r2SCAN molecular dynamics run on silicon (100) (clean p(2×2) asymmetric-dimer starting surface, HBr uptake 6.8 nm⁻²), recoil ejection of Br from the surface, kick along the outward normal to the Br atom, which has 1 Br-Si bond to the surface and is outermost, 1.18 nm² cell at 0 K, one trajectory after a recoil of 4.076 eV, the departing fragment being the kicked atoms with any ligands that hung on them, less any that have broken away (remark: may be off, as the trajectory didn't conserve energy well) finished: greatest force pulling the departing fragment back = 2.27 eV/Å, rise of the departing fragment at the greatest force = 2.62 Å
r2SCAN molecular dynamics run on reconstructed bare monoclinic HfO2(001), then sulfur-substituted (S for O, 11.4 per 100 Å²), recoil ejection of Hf from the surface, kick along the outward normal to the Hf atom, which has 2 Hf-O and 5 Hf-S bonds to the surface and lies 1.36 Å below the highest atom, 1.06 nm² cell at 0 K, one trajectory after a recoil of 21.3 eV, the departing fragment being the kicked atoms with any ligands that hung on them, less any that have broken away finished: greatest force pulling the departing fragment back = 8.21 eV/Å, rise of the departing fragment at the greatest force = 4.84 Å